Simulation summary

formula & case & functional & remark & ¹⁷O quadrupolar coupling constant C_Q [MHz] \\
\hline
low-density amorphous InGaZnO4 (5.24 g/cm³) & O atom (bonded to 1 In, 1 Ga and 1 Zn; to 2 In, 1 Ga and 1 Zn without the defect; 2.65 Å from the defect) at interstitial H (charge +1; as a hydroxyl; nearest metals Zn at 2.5 Å, Zn at 2.6 Å, Zn at 2.6 Å, In at 2.7 Å and In at 3.2 Å) & LAK on r2SCAN geometries & such values missed their lab check; a learned potential made the glass; includes a lasting rearrangement of the glass & 4.53 \\